First-principles data

| Compound | Case | Theory | Remark | ⁷¹Ga quadrupole coupling C_Q (eQV_zz/h) [MHz] | Asymmetry parameter of the nuclear quadrupole interaction |
|---|---|---|---|---|---|
| InGaZnO₄ in a low-density amorphous state at 4.75 g/cm³ | Ga atom (with a share of the trapped electrons; neighbours O at 1.83, 1.88 and 1.88 Å; nearest metal In at 2.74 Å; 6.31 Å from the defect) at interstitial H (charge -1; as a hydroxyl; nearest metals In at 2.7 Å, In at 2.8 Å, In at 2.8 Å, Ga at 2.8 Å and Ga at 2.9 Å) | LAK on r²SCAN geometries | such values missed their lab check; a learned potential made the glass; it may ionize in a larger cell; metals trap two of the electrons, and in HSE06 such forms are almost never as stable as charge +1; includes a lasting rearrangement of the glass | -20.0 | 0.72 |